Simulation summary

compound & space group & system & theory & remark & result \\
\hline
rhombohedral Cr$_{2}$VScO$_{6}$ & R3 & Mg dopant on a Cr site ($\mathrm{Mg_{Cr}}$) (site 1 of 2), 1 out of 8 & HISS & - & calculated HOMO-LUMO gap 1.570 eV; cell spin magnetic moment 14 μB; maximum spin magnetic moment on a single atom 2.611 μB \\
trigonal CuAg$_{8}$ & P-31m & - & PBEsol & - & stiffness matrix element C33 196.3 GPa; stiffness matrix element C44 29.59 GPa; Hill-averaged Poisson ratio 0.377; v$_{L}$ (polycrystal) 3.959 km/s; S-wave velocity of the polycrystalline material 1.759 km/s; θ$_{D}$ from elastic constants 233.9 K \\
tetragonal cadmium indium oxide (CdIn$_{2}$O$_{4}$) & I4$_{1}$/amd & Ca dopant on a Cd site ($\mathrm{Ca_{Cd}}$), 1 out of 4 & HSE06 & doubtful: it includes the strain energy of another functional's geometry & substitution energy E$_{sub}$ -3.84 eV \\
L11 CuPt & R-3m & Cr dopant on a Cu site ($\mathrm{Cr_{Cu}}$), 1 out of 16 & PBEsol & doubtful & cell spin magnetic moment 3.339 μB \\
orthorhombic ZnCu$_{4}$La$_{2}$Si$_{3}$ & C222 & Pb dopant on a Si site ($\mathrm{Pb_{Si}}$) (4-fold site), 1 out of 9 & HSE06 & - & DOS within ~0.4 eV of E$_{F}$ 0.334 states/eV per atom \\
AgFeI4 & I-4 & - & PET-OMat-S (machine-learned potential) & not the ground state & stiffness matrix element C44 4.66 GPa; Hill-averaged Poisson ratio 0.197 \\
TaSiP & - & (100) film, thickness ≈ 8 Å, indices referred to the ordered cell, V substituted for the outermost Ta & mBEEF & - & calculated band gap 0.00 eV \\
tetragonal Al$_{2}$CuPt$_{3}$ & P4/mmm & - & HSE12s+SOC & - & DOS within ~0.2 eV of E$_{F}$ 0.236 states/eV per atom \\